Calculated properties

Crystal	Symmetry	Case	Method	Result
HfWRuC	P-6m2	Cr substituting for W, 1 in 8	SevenNet-l3i5 (machine-learned potential)	substitution energy -0.10 eV
baddeleyite-type TiO2	P21/c	Cu substituting for Ti, 1 in 8	DFT-LDA	net spin moment of the cell 1 μB; largest spin moment on one atom 0.394 μB